Computed values

Mo2N [I41/amd], free-standing 0.64 nm thick (100) film, 3 atomic layers, 300 K, current along [010]
functional: r²SCAN
remark: not checked against measurements
ballistic conductance per width (Fermi level shifted by -0.2 eV): 5.20 G₀/nm
ballistic conductance per width (Fermi level shifted by -0.1 eV): 5.80 G₀/nm
ballistic conductance per width (Fermi level shifted by +0.1 eV): 4.07 G₀/nm
ballistic conductance per width (Fermi level shifted by +0.2 eV): 5.38 G₀/nm

rhodium monosilicide [P2_13], unsupported (111) film with a thickness of 0.54 nm, made, 8 atomic layers, unlike faces with the top one Rh-terminated and cut 0.81 Å above the next Si layer, 300 K, current along [10-1]
functional: RPBE on rescaled r2SCAN geometries
remark: not checked against measurements
ballistic conductance per width: 2.65 G₀/nm
ballistic conductance per cross-sectional area: 0.375 ×10¹⁵ S/m²
ratio to the bulk's ballistic conductance per area: 3.61
ratio to the bulk's conductivity (at the same constant relaxation time): 2.28

scandium trialuminide [Pm-3m], unsupported (111) film with a thickness of 4.95 nm, made, 21 atomic layers, 300 K, current along [1-21]
functional: PBEsol on rescaled r2SCAN geometries
remark: not checked against measurements
ballistic conductance per width (Fermi level shifted by -0.2 eV): 27.7 G₀/nm
ballistic conductance per width (Fermi level shifted by -0.1 eV): 26.4 G₀/nm
ballistic conductance per width (Fermi level shifted by +0.1 eV): 24.4 G₀/nm
ballistic conductance per width (Fermi level shifted by +0.2 eV): 24.3 G₀/nm

CoSi2 [Fm-3m], free-standing 1.84 nm thick (111) film, 18 atomic layers, both faces Si-terminated and cut 0.77 Å above the next Co layer, with 8.2 N atoms/nm² adsorbed in an ordered layer on the top face, 300 K, current along [10-1]
functional: r²SCAN
remark: not checked against measurements; the adsorbed layer is unstable against desorbing as molecules
ballistic conductance per width (Fermi level shifted by -0.2 eV): 16.5 G₀/nm
ballistic conductance per width (Fermi level shifted by -0.1 eV): 15.5 G₀/nm
ballistic conductance per width (Fermi level shifted by +0.1 eV): 14.8 G₀/nm
ballistic conductance per width (Fermi level shifted by +0.2 eV): 13.7 G₀/nm

MoP [P-6m2], free-standing 2.39 nm thick (0001) film, 15 atomic layers, both faces Mo-terminated, 300 K, current along [1-100]
functional: r²SCAN
remark: not checked against measurements
ballistic conductance per width: 18.1 G₀/nm
ballistic conductance per cross-sectional area: 0.590 ×10¹⁵ S/m²
ratio to the bulk's ballistic conductance per area: 0.993
ratio to the bulk's conductivity (at the same constant relaxation time): 0.660

Ag [Fm-3m], free-standing 0.62 nm thick (100) film, 3 atomic layers, 300 K, current along [011]
functional: r²SCAN
remark: not checked against measurements
ballistic conductance per width: 7.52 G₀/nm
ballistic conductance per cross-sectional area: 0.946 ×10¹⁵ S/m²
ratio to the bulk's ballistic conductance per area: 1.04
ratio to the bulk's conductivity (at the same constant relaxation time): 0.952

Ta [Im-3m], free-standing 0.94 nm thick (110) film, 4 atomic layers, 300 K, current along [1-1-1]
functional: PBEsol on rescaled r2SCAN geometries
remark: not checked against measurements
ballistic conductance per width: 16.2 G₀/nm
ballistic conductance per cross-sectional area: 1.35 ×10¹⁵ S/m²
ratio to the bulk's ballistic conductance per area: 0.751
ratio to the bulk's conductivity (at the same constant relaxation time): 0.595

niobium monoarsenide [I4_1md], unsupported (001) film with a thickness of 0.59 nm, made, 4 atomic layers, unlike faces with the top one Nb-terminated, 300 K, current along the more conductive in-plane <100> axis
functional: RPBE on rescaled r2SCAN geometries
remark: not checked against measurements
ballistic conductance per width (Fermi level shifted by -0.2 eV): 5.01 G₀/nm
ballistic conductance per width (Fermi level shifted by -0.1 eV): 3.93 G₀/nm
ballistic conductance per width (Fermi level shifted by +0.1 eV): 3.53 G₀/nm
ballistic conductance per width (Fermi level shifted by +0.2 eV): 3.84 G₀/nm

Ru2Si [Pnma], free-standing 0.62 nm thick (001) film, 10 atomic layers, both faces Si-terminated and cut 0.24 Å above the next Ru layer, 300 K, current along [010]
functional: r²SCAN
remark: not checked against measurements
ballistic conductance per width: 4.83 G₀/nm
ballistic conductance per cross-sectional area: 0.607 ×10¹⁵ S/m²
ratio to the bulk's ballistic conductance per area: 0.806
ratio to the bulk's conductivity (at the same constant relaxation time): 0.693

nickel monoaluminide [Pm-3m], unsupported (111) film with a thickness of 0.74 nm, made, 9 atomic layers, both faces Al-terminated, with 7.1 Cl atoms/nm² adsorbed in an ordered layer on the top face, 300 K, current along [10-1]
functional: PBEsol on rescaled r2SCAN geometries
remark: not checked against measurements
ballistic conductance per width: 8.69 G₀/nm
ballistic conductance per cross-sectional area: 0.906 ×10¹⁵ S/m²
ratio to the bulk's ballistic conductance per area: 0.878
ratio to the bulk's conductivity (at the same constant relaxation time): 0.798
ratio to the clean film's ballistic conductance (along the same crystal direction): 0.897

molybdenum [Im-3m], unsupported (111) film with a thickness of 0.73 nm, made, 8 atomic layers, with 5.8 N atoms/nm² adsorbed in an ordered layer on the top face, 300 K, current along [1-21]
functional: r²SCAN
remark: not checked against measurements
ballistic conductance per width: 3.95 G₀/nm
ballistic conductance per cross-sectional area: 0.420 ×10¹⁵ S/m²
ratio to the bulk's ballistic conductance per area: 0.352
ratio to the bulk's conductivity (at the same constant relaxation time): 0.119
ratio to the clean film's ballistic conductance (along the same crystal direction): 0.544

TaN [P-6m2], free-standing 0.72 nm thick (0001) film, 5 atomic layers, both faces Ta-terminated, 300 K, current along [11-20]
functional: PBEsol + non-self-consistent spin-orbit coupling on rescaled r2SCAN geometries
remark: not checked against measurements; functionals differ widely on its moments
ballistic conductance per width: 8.16 G₀/nm
ballistic conductance per cross-sectional area: 0.880 ×10¹⁵ S/m²
ratio to the bulk's ballistic conductance per area: 46.3
ratio to the bulk's conductivity (at the same constant relaxation time): 45.1

IrAl [Pm-3m], unsupported (110) film with a thickness of 0.64 nm, made, 3 atomic layers, with 7.9 N atoms/nm² adsorbed in an ordered layer on the top face, 300 K, current along [1-10]
functional: PBEsol + non-self-consistent spin-orbit coupling on rescaled r2SCAN geometries
remark: not checked against measurements
ballistic conductance per width: 5.18 G₀/nm
ballistic conductance per cross-sectional area: 0.633 ×10¹⁵ S/m²
ratio to the bulk's ballistic conductance per area: 2.06
ratio to the bulk's conductivity (at the same constant relaxation time): 1.15
ratio to the clean film's ballistic conductance (along the same crystal direction): 1.01

CoSi [P213], free-standing 0.66 nm thick (100) film, 12 atomic layers, both faces Co/Si-terminated and cut 0.87 Å above the next Co/Si layer, 300 K, current along the less conductive in-plane <100> axis
functional: PBEsol on rescaled r2SCAN geometries
remark: not checked against measurements; functionals differ widely on its moments
ballistic conductance per width (Fermi level shifted by -0.2 eV): 2.71 G₀/nm
ballistic conductance per width (Fermi level shifted by -0.1 eV): 2.75 G₀/nm
ballistic conductance per width (Fermi level shifted by +0.1 eV): 4.02 G₀/nm
ballistic conductance per width (Fermi level shifted by +0.2 eV): 4.12 G₀/nm

copper [Fm-3m], unsupported (110) film with a thickness of 0.76 nm, made, 6 atomic layers, with 5.5 F atoms/nm² adsorbed in an ordered layer on the top face, 300 K, current along [1-10]
functional: r²SCAN
remark: not checked against measurements
ballistic conductance per width: 8.15 G₀/nm
ballistic conductance per cross-sectional area: 0.833 ×10¹⁵ S/m²
ratio to the bulk's ballistic conductance per area: 0.709
ratio to the bulk's conductivity (at the same constant relaxation time): 0.508
ratio to the clean film's ballistic conductance (along the same crystal direction): 0.626

Rh [Fm-3m], free-standing 1.1 nm thick (111) film, 5 atomic layers, with 8 N atoms/nm² adsorbed in an ordered layer on the top face, 300 K, current along [1-21]
functional: PBEsol on rescaled r2SCAN geometries
remark: not checked against measurements; functionals differ widely on its moments
ballistic conductance per width: 22.1 G₀/nm
ballistic conductance per cross-sectional area: 1.57 ×10¹⁵ S/m²
ratio to the bulk's ballistic conductance per area: 0.675
ratio to the bulk's conductivity (at the same constant relaxation time): 0.458
ratio to the clean film's ballistic conductance (along the same crystal direction): 0.842

Ir [Fm-3m], free-standing 1.78 nm thick (111) film, 8 atomic layers, 300 K, current along [10-1]
functional: RPBE on rescaled r2SCAN geometries
remark: not checked against measurements
ballistic conductance per width: 39.2 G₀/nm
ballistic conductance per cross-sectional area: 1.69 ×10¹⁵ S/m²
ratio to the bulk's ballistic conductance per area: 0.849
ratio to the bulk's conductivity (at the same constant relaxation time): 0.711

cobalt monoaluminide [Pm-3m], unsupported (100) film with a thickness of 0.42 nm, made, 3 atomic layers, both faces Al-terminated, 300 K, current along [011]
functional: PBEsol
remark: not checked against measurements
ballistic conductance per width (Fermi level shifted by -0.2 eV): 4.74 G₀/nm
ballistic conductance per width (Fermi level shifted by -0.1 eV): 4.54 G₀/nm
ballistic conductance per width (Fermi level shifted by +0.1 eV): 5.46 G₀/nm
ballistic conductance per width (Fermi level shifted by +0.2 eV): 6.31 G₀/nm

nickel disilicide [Fm-3m], unsupported (111) film with a thickness of 4.97 nm, made, 48 atomic layers, both faces Si-terminated and cut 0.78 Å above the next Ni layer, 300 K, current along [1-21]
functional: r²SCAN
remark: not checked against measurements
ballistic conductance per width: 30.6 G₀/nm
ballistic conductance per cross-sectional area: 0.477 ×10¹⁵ S/m²
ratio to the bulk's ballistic conductance per area: 0.834
ratio to the bulk's conductivity (at the same constant relaxation time): 0.706

iridium monosilicide [Pnma], unsupported (101) film with a thickness of 0.42 nm, made, 6 atomic layers, both faces Ir-terminated and cut 0.21 Å above the next Si layer, 300 K, current along [010]
functional: RPBE on rescaled r2SCAN geometries
remark: not checked against measurements; partly reconstructed from the ideal cut
ballistic conductance per width (Fermi level shifted by -0.2 eV): 3.48 G₀/nm
ballistic conductance per width (Fermi level shifted by -0.1 eV): 3.47 G₀/nm
ballistic conductance per width (Fermi level shifted by +0.1 eV): 2.85 G₀/nm
ballistic conductance per width (Fermi level shifted by +0.2 eV): 3.22 G₀/nm

elemental ruthenium [P6_3/mmc], unsupported (11-20) film with a thickness of 1.35 nm, made, 10 atomic layers, 300 K, current along [0001]
functional: RPBE on rescaled r2SCAN geometries
remark: not checked against measurements; functionals differ widely on its moments
ballistic conductance per width (Fermi level shifted by -0.2 eV): 19.2 G₀/nm
ballistic conductance per width (Fermi level shifted by -0.1 eV): 18.8 G₀/nm
ballistic conductance per width (Fermi level shifted by +0.1 eV): 19.1 G₀/nm
ballistic conductance per width (Fermi level shifted by +0.2 eV): 21.0 G₀/nm

ruthenium monosilicide [Pm-3m], unsupported (111) film with a thickness of 1.09 nm, made, 13 atomic layers, both faces Si-terminated, 300 K, current along [1-21]
functional: r²SCAN
remark: not checked against measurements
ballistic conductance per width: 7.78 G₀/nm
ballistic conductance per cross-sectional area: 0.551 ×10¹⁵ S/m²
ratio to the bulk's ballistic conductance per area: 1.27
ratio to the bulk's conductivity (at the same constant relaxation time): 0.959

copper dialuminide [I4/mcm], unsupported (110) film with a thickness of 0.99 nm, made, 9 atomic layers, both faces Al-terminated and cut 1.35 Å above the next Al layer, with 4.9 O atoms/nm² adsorbed in an ordered layer on the top face, 300 K, current along [001]
functional: RPBE on rescaled r2SCAN geometries
remark: not checked against measurements
ballistic conductance per width: 7.23 G₀/nm
ballistic conductance per cross-sectional area: 0.555 ×10¹⁵ S/m²
ratio to the bulk's ballistic conductance per area: 0.492
ratio to the bulk's conductivity (at the same constant relaxation time): 0.290
ratio to the clean film's ballistic conductance (along the same crystal direction): 0.616

tungsten silicide [I4/mmm], unsupported (110) film with a thickness of 0.68 nm, made, 3 atomic layers, with 5.6 H atoms/nm² adsorbed in an ordered layer on the top face, 300 K, current along [1-1-1]
functional: PBEsol + non-self-consistent spin-orbit coupling on rescaled r2SCAN geometries
remark: not checked against measurements
ballistic conductance per width (Fermi level shifted by -0.2 eV): 6.24 G₀/nm
ballistic conductance per width (Fermi level shifted by -0.1 eV): 6.49 G₀/nm
ballistic conductance per width (Fermi level shifted by +0.1 eV): 4.05 G₀/nm
ballistic conductance per width (Fermi level shifted by +0.2 eV): 3.65 G₀/nm